Simulation summary

At the r²SCAN level, Zr₂Ru₅SiB₂ (space group P4/mbm, #127) shows a compression modulus of 261 GPa.
At the r²SCAN level, SnPO4 (space group P21/c) shows a compression modulus of 53 GPa.
According to r²SCAN, Y7Cu3 (space group P63mc) has a compression modulus of 53 GPa.
At the r²SCAN level, ScMg4Ag (space group P4/mmm) shows a compression modulus of 50 GPa.